We ran RPBE//rev-vdW-DF2 on the dissociation step *Al(CH3)3 → *Al(CH3)2 + *CH3 on I/Mo(110) with 5.3 I atoms per nm² already on the surface (cell cross-section 1.12 nm^2) (remark: getting through the layer probably has a higher barrier; DFT didn't follow the whole path; the reactant is unbound in this method, so this means little) and found that its E_a from the adsorbed reactant is 1.29 eV.